Calculated properties

Ni$_4$AlGe (space group Pmc2$_1$), neutral germanium-site vacancy, 24 atoms per supercell by HISS => D(E) averaged from about 0.4 eV below to about 0.4 eV above E$_F$ 0.367 states/eV per atom
ZnSn$_2$ (space group Fm$\bar{3}$m), lithium on the zinc site, 1/8 substitution by LDA (remark: doubtful) => D(E) averaged from about 0.4 eV below to about 0.4 eV above E$_F$ 0.320 states/eV per atom
RbGdTe4 (space group P4/nbm), S substituting for Te, 1 in 16 by HSE06 => computed largest E$_g$ near the Fermi energy 0.763 eV, computed energy gap between occupied and unoccupied states 0.763 eV, total magnetic moment per cell 28 μ_B, highest spin moment of any atom 7.099 μ_B
Hf3Cu2Zn9 (space group C2/m), neutral O interstitial, 28-atom cell by PBEsol => D(E) averaged from about 0.4 eV below to about 0.4 eV above E$_F$ 0.378 states/eV per atom
PdTe$_2$ (palladium ditelluride) (space group Pnma), selenium on the tellurium site (site 2 of 2), 1/16 substitution by N12 (remark: doubtful: it includes the strain energy of another functional's geometry) => energy of substitution 0.25 eV
Pd$_2$Au$_4$In$_3$ (space group C2/c) by PET-OMat-S (machine-learned potential) (remark: without LO-TO splitting) => top zone-centre optical mode 155 cm-1
La$_2$YAg (space group C2/m), neutral silver self-interstitial, 32-site supercell, all Δμ = 0 relative to the elemental phases by PET-OMAD-S (machine-learned potential) => E$_{form}$ -0.17 eV
hexagonal LaH$_3$O$_3$, (0001)-oriented surface, 3.8 Å thick layer by PBEsol => E$_{vac}$ − E$_{VBM}$ 6.01 eV
ScAgGe (space group P$\bar{6}$m2), (11$\bar{2}$0)-oriented surface, 6.5 Å thick layer by vdW-DF-cx => D(E) averaged from about 0.2 eV below to about 0.2 eV above E$_F$ 0.593 states/eV per atom
Ta$_3$MoAsP$_3$ (space group Amm2), neutral arsenic self-interstitial, 24 atoms per supercell by HISS (remark: doubtful: the average over energy may be far from the value at the Fermi level itself, and can even change the other way) => D(E) averaged from about 0.4 eV below to about 0.4 eV above E$_F$ 0.286 states/eV per atom
IrNi$_2$Sb$_6$ (space group P$\bar{3}$1m), (11$\bar{2}$0)-oriented surface, 13.3 Å thick layer by HISS => D(E) averaged from about 0.2 eV below to about 0.2 eV above E$_F$ 0.304 states/eV per atom
La2Pd2Pb (space group P4/mbm), Sn substituting for Pb, 1 in 6 by PBEsol => energy of substitution -0.39 eV
Ta$_3$WIr$_4$ (space group Pmmm) by r2SCAN+D3(BJ) => D(E) averaged from about 0.4 eV below to about 0.4 eV above E$_F$ 0.591 states/eV per atom
HgSbP (space group P3m1), (11$\bar{2}$0)-oriented surface, 7.7 Å thick layer by EV93 => E$_{vac}$ − E$_{VBM}$ 3.93 eV
In$_3$SbTe$_6$ (space group P2$_1$/m) by HISS => computed largest E$_g$ near the Fermi energy 0.564 eV, computed energy gap between occupied and unoccupied states 0.564 eV
GaTaO$_4$ (gallium orthotantalate) (space group Pna2$_1$), (010)-oriented surface, 13.9 Å thick layer by AM05 => E$_{vac}$ − E$_{VBM}$ 7.74 eV